Computed values

When the elementary step IrF6* + H* → IrF5* + HF* on Ir(211) is calculated with harmonic transition-state theory on rev-vdW-DF2 (remark: this method missed its lab check on barriers; only an estimate, as no saddle converged), the log10(kf/s⁻¹) at 200 °C, per site at unit coverages is 4.1, the log10(kf/s⁻¹) at 300 °C, per site at unit coverages is 5.9, the log10(kf/s⁻¹) at 400 °C, per site at unit coverages is 7.3 and the 300 °C reverse rate constant per site at unit coverages, log10(k/s⁻¹) is -1.2.